DFT results

r2SCAN predicts that Al on Hf's site next to interstitial Li in monoclinic HfO2 [P21/c] (charge 0, atom: Al with 5 O at 1.82 to 2.01 Å and 1 Li at 2.37 Å, part of the defect) has a QTAIM atomic charge of Al in the ground state of 2.50 e.